Computed values

HSE gives the point defect Ti_{Sn} in ordered inverse spinel zinc orthostannate (P4_122, No. 91) (remark: this charge state isn't settled) a d_min(Ti–O), q = +2 of 1.87 angstrom, a distance of the Ti atom from the lattice site, charge +2 of 0.29 angstrom, a d_min(Ti–O), q = 0 of 1.86 angstrom and a distance of the Ti atom from the lattice site, charge 0 of 0.10 angstrom.